First-principles data

According to HSE06 on r2SCAN geometries, an In atom (neighbours O at 2.02, 2.07, 2.08 and 2.18 Å; nearest metal Ga at 2.98 Å; 1.85 Å from the defect) at an O vacancy holding one H (charge 0; as H on metal; the missing O was bonded to 2 In, 1 Ga and 1 Zn; nearest metals In at 1.9 Å, In at 2.1 Å, Zn at 2.2 Å, Ga at 3.3 Å and Ga at 3.4 Å) in amorphous InGaZnO4 (remark: a learned potential made the glass; it may ionize in a larger cell; this form is never the stable one in HSE06) has an atomic s spin population ρ_s in the PAW sphere of 0.015 electrons, a l = 1 projected spin population in the atom's PAW augmentation sphere of 0.018 electrons and a local d spin magnetization in the PAW sphere of 0.012 electrons.